GGA-PBEsol gives the (110) surface of Pd4AuCu [P4/mmm] (11.7 Å film) a surface energy of 1.82 J/m2.
PET-OMat-S (machine-learned potential) predicts that ScZr₂Bi (010) [Cmcm, orthorhombic] (10.4 Å film) has a surface energy of 0.48 J/m2.
GGA-PBEsol gives Ba₂Cu₄Zn₅ (100) [C2/m, monoclinic] (10.2 Å film) a surface energy of 1.08 J/m2.
WC predicts that SrCa₂Au₃ (101) [P4/mmm, tetragonal] (3.4 Å film) has a surface energy of 1.15 J/m2.
HSE gives the (110) surface of Sc2HfIn3 [P4/mmm] (6.7 Å film) (remark: doubtful: it includes the strain energy of another functional's geometry) a surface energy of 1.15 J/m2.
HISS+SOC gives RbIO₃ (110) [Pmn2₁, orthorhombic] (10.9 Å film) (remark: doubtful: it includes the strain energy of another functional's geometry) a surface energy of 0.24 J/m2.
WC predicts that HgMgTe₂ (112̄0) [R3m, rhombohedral] (9.2 Å film) (remark: doubtful: it includes the strain energy of another functional's geometry) has a surface energy of 0.29 J/m2.
GGA-PBEsol predicts that Ta₄Nb₅ (100) [I4/mmm, tetragonal] (9.8 Å film) has a surface energy of 2.70 J/m2.
BLYP gives Ti₃MoSi₄ (110) [Cmc2₁, orthorhombic] (11.7 Å film) (remark: doubtful: it includes the strain energy of another functional's geometry) a surface energy of 1.37 J/m2.
HSE predicts that Y₄Zn₃Sn (101̄0) [R3̄m, rhombohedral] (4.4 Å film) (remark: doubtful: it includes the strain energy of another functional's geometry) has a surface energy of 1.15 J/m2.
PET-OMat-S (machine-learned potential) predicts that LaYGa₂ (110) [P4/mmm, tetragonal] (15.3 Å film) has a surface energy of 0.86 J/m2.
HSE gives CuZnAs (0001) [P3̄m1, trigonal] (14.4 Å film) (remark: doubtful: it includes the strain energy of another functional's geometry) a surface energy of 0.62 J/m2.
GGA-PBEsol predicts that SrPdMnGe₂ (100) [I4̄m2, tetragonal] (6.4 Å film) has a surface energy of 1.24 J/m2.
MACE-MPA-0 (machine-learned potential) predicts that Ti₅Ni₆Al (001) [Immm, orthorhombic] (12.0 Å film) has a surface energy of 1.88 J/m2.
r²SCAN gives TaMoO₄ (110) [I4₁md, tetragonal] (4.9 Å film) a surface energy of 1.57 J/m2.
optB88-vdW predicts that the (110) surface of Rh5Pt3 [P4/mmm] (9.6 Å film) (remark: doubtful: it includes the strain energy of another functional's geometry) has a surface energy of 2.46 J/m2.
HSE gives Mg₆Ga₅Al (001) [Immm, orthorhombic] (19.2 Å film) (remark: doubtful: it includes the strain energy of another functional's geometry) a surface energy of 0.70 J/m2.
GGA-PBEsol predicts that VFeSb (112̄0) [P6₃/mmc, hexagonal] (6.5 Å film) (remark: doubtful) has a surface energy of 1.32 J/m2.
GGA-PBEsol gives Ba₄SrAu (010) [P2₁/m, monoclinic] (16.7 Å film) a surface energy of 0.36 J/m2.
GGA-PBEsol gives CaMgPt₂Al (100) [I4̄m2, tetragonal] (6.1 Å film) a surface energy of 1.16 J/m2.
PET-OMat-S (machine-learned potential) gives the (100) surface of FeCoZn [I4mm] (11.4 Å film) a surface energy of 2.08 J/m2.
r²SCAN+D3(BJ)-ATM+SOC predicts that V₂Ru (112̄0) [P3̄m1, trigonal] (8.4 Å film) has a surface energy of 3.29 J/m2.
r²SCAN gives the (110) surface of TiNbSi4 [F222] (8.3 Å film) (remark: doubtful: it includes the strain energy of another functional's geometry) a surface energy of 2.48 J/m2.
GGA-PBEsol predicts that the (110) surface of V3Al [P4/mmm] (6.5 Å film) has a surface energy of 2.55 J/m2.